## gas-phase ion-pair formation e⁻ + HfCp2Br2 → HfCpBr2⁺ + Cp⁻ + e⁻
ωB97M-V//ωB97X-D3(BJ) results
remark: not checked against measurements
thermochemical threshold energy at 0 K: 8.93 eV

## isolated neutral As–Cs diatomic system, lowest electronic state found, relative to the separated-atom limit
scalar-relativistic CCSD(T) results
remark: not checked against measurements
interaction energy (0.7 Å apart): 886.4 eV
interaction energy (0.8 Å apart): 538.6 eV
interaction energy (0.9 Å apart): 335.8 eV
interaction energy (1 Å apart): 218.1 eV
interaction energy (1.1 Å apart): 146.5 eV
interaction energy (1.2 Å apart): 100.3 eV

## α-cristobalite SiO₂(101) at a hydroxyl coverage of 4.9 nm⁻² (one OH per silanol Si), reaction O-H* + SiH3(NSi2H6) → O-SiH2(NSi2H6)* + H2 (first ligand exchange), A_cell = 1.63 nm²
transition-state theory on HSE06-D3(BJ)//r2SCAN+rVV10 with a CCSD(T) cluster correction results
remark: r2SCAN+rVV10 missed its lab check on barriers
log10 of the rate constant of crossing the barrier in s⁻¹ (from the adsorbed state, 300 °C): -2.4
log10 of the rate constant of crossing the barrier in s⁻¹ (from the adsorbed state, 400 °C): -0.4

## (100)-oriented Si₀.₅Ge₀.₅ with a 2×1 surface whose dimer atoms each carry one Cl, etch step (*Ge)(*Si)(*SiCl)GeCl + HCl(g) → (*Ge)(*Si)GeCl2 + *SiHCl (HCl breaking the Ge-Si dimer bond), at the Ge that starts bonded to Cl at 2.16, Si at 2.41, Si at 2.47 and Ge at 2.44 Å, whose 2.47 Å bond breaks, 1.22 nm² cell
r2SCAN+rVV10 results
remark: one random arrangement of the alloy
length of the new Ge-Cl bond in the product: 2.17 Å
length of the new Si-H bond in the product: 1.49 Å

## aqueous reaction SiF₃-OH + H₃O⁺ (acid hydrolysis of the Si-O bond), 1 M etchant, 3 more waters treated explicitly, associative channel
ωB97M-V/C-PCM//B3LYP-D4 results
remark: this method missed its lab check; probably too high, as the hydronium must stay beside the bond
Gibbs energy of the product complex relative to the separated reactants (25 °C): 41.2 kJ/mol

## hydrogenated amorphous silicon carbonitride (SiCN:H) with 21% H (modelled as Si46N32C26H28), one Ne atom, at one cell's lowest site, centred 2.34 Å from the nearest atom of the undisturbed glass, closest contact Ne to H 2.35 Å
r2SCAN on r2SCAN+rVV10 geometries results
remark: not checked against measurements; the glass is a bond-switching model; bonds of the glass change; counted from a lower form of the glass
solution energy (from the free gas, negative if bound): -0.05 eV

## Pd₃In (Pm3̄m), after r2SCAN structural relaxation
HSE06 + Boltzmann transport with a constant mean free path results
remark: not checked against measurements
transverse orbital magnetoresistance Δρ/ρ (averaged over three axes, with field times mean free path at 100 T nm): 1.1 %
transverse orbital magnetoresistance Δρ/ρ (averaged over three axes, with field times mean free path at 1000 T nm): 31 %
longitudinal orbital magnetoresistance Δρ/ρ (averaged over three axes, with field times mean free path at 100 T nm): 0.47 %
longitudinal orbital magnetoresistance Δρ/ρ (averaged over three axes, with field times mean free path at 1000 T nm): 11 %

## Mo(PF₃)₅ bound to the silicon-terminated (101̄1) face of hexagonal-phase MoSi₂
rev-vdW-DF2 results
shortest bond from adsorbate Mo to surface Si: 2.82 Å
longest Mo-P bond length within the adsorbate: 2.39 Å
longest F-P bond length within the adsorbate: 1.59 Å

## otherwise H-passivated 4H-SiC(0001̄) surface with bilayer-high steps, reaction SiF4(g) → SiF3* + F* (dissociative adsorption; SiF3 goes to the C atom and F to the Si atom) at an atom of a step's edge and a top atom bonded to it (bare Si and bare C), in-plane supercell area 2.62 nm²
RPBE//r2SCAN+rVV10 results
remark: not checked against measurements
reaction energy (from the separated reactants to the product): -2.53 eV

## a-Si:H (10% H, H₁₂Si₁₀₈ cell), reaction Si-Si + NH3 → Si-NH2 + H-Si of one molecule with one Si-Si bond, at a 2.36 Å bond chosen as representative, where the Si under attack is bound to 4 Si and the departing Si to 4 Si, the latter's back bonds at 88°, 102° and 111° to the bond
r2SCAN on r2SCAN+rVV10 geometries results
remark: not checked against measurements; a learned potential made the glass; other bonds change too; some cells of the glass have a lower form
energy of the molecule beside the bond before it reacts (relative to the free gas and the empty glass): 1.56 eV

## product complex for the gas-phase protonolysis reaction WCl₅ + N₂H₄ → W(NH₂NH)Cl₄ + HCl, total electron spin 1/2
ωB97M-V//ωB97X-D3(BJ) results
remark: not checked against measurements; strong spin-orbit coupling is left out
enthalpy at 298 K relative to the separated reactants: -75.5 kJ/mol

## polar orthorhombic (Pca21) ZrO2 with Sc on 18.8% of the cation sites and compensating vacancies on 4.69% of the O sites, stress-free, one quasi-random Zr26Sc6O61 cell
HSE06 on r2SCAN+rVV10 geometries results
remark: not checked against measurements; a more distorted form of the stress-free polar phase is lower
calculated band gap (counting any defect levels): 4.98 eV

## bond scission in C₂H₅* yielding C₂H₄* + H* on Al-terminated RuAl(100) after adsorption of an additional 9.3 Al atoms nm⁻², slab cell with a surface area of 1.07 nm²
rev-vdW-DF2 results
remark: this method missed its lab check on clean surfaces' barriers
activation barrier from the adsorbed reactant: 1.55 eV
reverse activation barrier from the separately adsorbed products: 1.12 eV
energy of the transition state less that on the clean surface, both relative to the gas: 0.45 eV

## CO₂ adsorbate on OH/NH-terminated β-Si₃N₄(0001) (6.0 OH nm⁻², 6.0 NH nm⁻²), molecular adsorption, coverage 0.67 nm⁻²
r2SCAN+rVV10 results
remark: not checked against measurements; the surface is metastable, as it has a lower form
adsorption energy (negative if bound): -0.31 eV

## organosilicate glass (SiCOH) with two methyl groups to three Si (modelled as Si27C18O45H54), reaction Si-O + HBr → Si-Br + H-O of one molecule with one Si-O bond, at one 1.62 Å bond picked as typical, with the attacked Si bonded to 4 O, and the leaving O to 2 Si at an angle of 139° to the bond, in the product
r2SCAN+rVV10 results
remark: the glass is a bond-switching model
Bader charge of the attacked Si: 3.15 e
Bader charge of the leaving O: -1.46 e
Bader charge of the molecule's Br: -0.70 e
Bader charge of the transferred H: 0.63 e

## ilmenite-type LaInO3, stress-free
r2SCAN+rVV10 results
remark: not checked against measurements; the ilmenite-type cell's phonons weren't tested
energy relative to the perovskite phase: 590.9 meV per formula unit

## gas-phase dissociative ionization e⁻ + AlHMe2 → AlHMe + CH3⁺ + 2 e⁻
PBE0-D3(BJ)//ωB97X-D3(BJ) results
remark: not checked against measurements
thermochemical threshold energy at 0 K: 13.37 eV

## zinc blende BN, Hᵢ center, charge -1, C3v symmetry, local vibrational mode: the 2nd highest of 2, a bend or wag of H across its bond to B, 2-fold degenerate
HSE06 at r2SCAN's lattice results
harmonic wavenumber: 1954 cm-1

## amorphous oxide with a metal composition of In:Ga:Zn = 5:1:3, O atom (bonded to 3 In and 1 Zn; 3.43 Å from the defect) at interstitial H (charge -1; as a hydroxyl; nearest metals Zn at 2.6 Å, In at 2.8 Å, In at 2.9 Å, In at 3.1 Å and In at 3.1 Å)
DFT (r2SCAN) results
remark: such values missed their lab check; a learned potential made the glass; metals trap two of the electrons, and in HSE06 such forms are almost never as stable as charge +1; includes a lasting rearrangement of the glass
quadrupole coupling C_Q of ¹⁷O: -2.26 MHz
field-gradient asymmetry η: 0.77

## isolated neutral S–Sb diatomic system, spin-polarized (unrestricted), lowest state found
scalar-relativistic r2SCAN results
expectation value of S² (2 Å apart): 0.76
expectation value of S² (2.2 Å apart): 0.76

## low-density amorphous structure of InGaZnO₄ at 5.53 grams per cubic centimetre, O atom (bonded to 4 In; 3.79 Å from the defect) at interstitial H (charge +1; as a hydroxyl; nearest metals In at 2.6 Å, Zn at 2.7 Å, In at 2.8 Å, Ga at 3.0 Å and In at 3.1 Å)
HSE06 on r2SCAN geometries results
remark: such values missed their lab check; a learned potential made the glass
quadrupole coupling C_Q of ¹⁷O: 1.73 MHz

## gaseous HfS2, name: hafnium disulfide
binary-encounter-Bethe (BEB) theory on Hartree-Fock orbitals with an ωB97M-V threshold results
remark: not checked against measurements; Hartree-Fock's electronic state may differ from DFT's
peak total electron-impact ionization cross section: 13.9 Å²
electron energy at the peak of the ionization cross section: 54 eV

## interstitial O at the Σ5 (310)[001] symmetric tilt grain boundary in fluorite CoSi2, one solute atom per 0.89 nm²
RPBE results
remark: not checked against measurements
segregation energy from an interstitial site in bulk CoSi2 (negative if bound) (most stable site): -1.46 eV

## H2Se adsorbed on bare Mo(110), coverage 0.89 per nm², intact
vdW-DF2 results
remark: the same calculation in r2SCAN+rVV10 missed its lab check; at best metastable, as a reacted form is lower in r2SCAN+rVV10
adsorption energy (negative if bound): -0.52 eV